Calculations on La$_8$Ge$_3$AsTe$_4$ (R$\bar{3}$m) with optPBE-vdW yield an electronic density of states near the Fermi level (within about 0.4 eV) of 0.286 states/eV per atom.

Calculations on UBiTe (100) (P4/nmm) (4.3 Å thick film) with PBEsol+SOC yield a calculated bandgap energy of 0.00 eV.